Calculations on BiCs5HfO3 in P2_1/m, No. 11 with r2SCAN+rVV10 yield a net magnetic moment μ of 0.0 μ_B/atom.
Calculations on Cd3F6SSn in R3m, No. 160 with r²SCAN yield a net magnetic moment μ of 0.0 μ_B/atom.
With r2SCAN+D4, we obtain for Bi4Te2Y in R-3m, No. 166 a net magnetic moment μ of 0.0 μ_B/atom.
Calculations on Al8Ni5Pt5TiZn in I-4m2, No. 119 with GGA-PBEsol yield a net magnetic moment μ of 0.0 μ_B/atom.
Calculations on MnFe4CoSb4 in I-4 with r²SCAN (remark: the magnetic order is undecided) yield a net magnetic moment μ of 1.8 μ_B/atom.
With r²SCAN, we obtain for Au9K2Mg in Pmmm, No. 47 a net magnetic moment μ of 0.0 μ_B/atom.
With r²SCAN, we obtain for Co3ErSi2 in C2/m, No. 12 (remark: 4f moments left out) a net magnetic moment μ of 0.0 μ_B/atom.
Calculations on CuMgN5Si3 in Cc, No. 9 with r2SCAN+rVV10 yield a net magnetic moment μ of 0.0 μ_B/atom.
Calculations on Pd9Zn3B in P21/c with r²SCAN yield a net magnetic moment μ of 0.0 μ_B/atom.
With r²SCAN, we obtain for AlCuGa in R-3m, No. 166 a net magnetic moment μ of 0.0 μ_B/atom.
With r²SCAN, we obtain for CuLuS2 in P2/m, No. 10 a net magnetic moment μ of 0.0 μ_B/atom.
Calculations on NdO6SbSi in P312, No. 149 with r²SCAN (remark: 4f moments left out) yield a net magnetic moment μ of 0.0 μ_B/atom.